Computed values

Within DFT-LDA, the point defect Zn_Ru in CsCl-type ruthenium monosilicide (1 in 16) is found to have a density of states within about 0.4 eV of the Fermi energy of 0.229 states/eV per atom.

Within v2-sregTM, the (100) CaPd2GeSi surface [I4mm, no. 107] (8.4 Å film) is found to have an electron work function of 4.12 eV.